Simulation summary

orthorhombic Zr3MnB7 in Cmcm, No. 63 / DFT (r2SCAN) / average Zr Bader charge: 1.63 e / average Mn Bader charge: 0.64 e / average B Bader charge: -0.79 e
SrPt in Pnma / DFT (r2SCAN) / Sr-site V_zz: -4.16 ×10²¹ V/m² / quadrupole asymmetry parameter for strontium: 0.10 / size of the Sr NMR quadrupolar coupling C_Q: 30.7 MHz / highest ν_NQR(Sr): 5.11 MHz
orthorhombic Ir2PdZn8 in Immm, No. 71 / DFT (r2SCAN) / ε_2^inter(0.5 eV): 77 / ε_2^inter(0.75 eV): 39 / ε_2^inter(1 eV): 34 / ε_2^inter(1.25 eV): 26 / ε_2^inter(1.5 eV): 25 / ε_2^inter(2 eV): 18
hexagonal YbIn2 in P63/mmc, No. 194 / DFT (r2SCAN) / orbital-resolved DOS at E_F for Yb 5d (eV⁻¹ per Yb atom): 0.22 / orbital-resolved DOS at E_F for Yb 4f (eV⁻¹ per Yb atom): 0.46 / orbital-resolved DOS at E_F for In 5s (eV⁻¹ per In atom): 0.013 / orbital-resolved DOS at E_F for In 5p (eV⁻¹ per In atom): 0.098
monoclinic Tl2PuSnS4 in P2/m, No. 10 / r2SCAN+rVV10 / orbital-resolved DOS at E_F for S 3p (eV⁻¹ per S atom): 0.083
Nb3NiSi3 in C2/m / DFT (r2SCAN) / real relative permittivity (n² − k²) at 633 nm: 3.0 / ε″(633 nm): 21
hexagonal Nb6NiAs2 in P-62m, No. 189 / DFT (r2SCAN) / absorption cross section per unit volume of a small sphere in water from 400 to 700 nm: 11 μm²/μm³ / absorption cross section per unit volume of a small sphere in water from 700 to 1350 nm: 4.2 μm²/μm³
monoclinic Rh2RuIrSe8 in P2/m, No. 10 / DFT (r2SCAN) / ε_2^inter(0.5 eV): 21 / ε_2^inter(0.75 eV): 15 / ε_2^inter(1 eV): 13 / ε_2^inter(1.25 eV): 7.0 / ε_2^inter(1.5 eV): 7.7 / ε_2^inter(2 eV): 13
monoclinic Rb3Sc2PuSe6 in C2/m, No. 12 / r2SCAN+rVV10 / energy above the convex hull: 10 meV/atom / atomization energy per atom: 4.41 eV atom⁻¹ / mass density: 5.14 g/cm^3 / formation energy E_f calculated with spin–orbit coupling (SOC): -1.835 eV atom⁻¹
monoclinic AuGaSi in C2/m, No. 12 / DFT (r2SCAN) / volume per atom: 18 Å3/atom
monoclinic Na2Ni(CO3)(SO4) in P21/m, No. 11 / r2SCAN+U / volume per atom: 13 Å3/atom
trigonal MnIn(BF4)2 in P-3m1, No. 164 / r2SCAN+U / mass density: 2.97 g/cm^3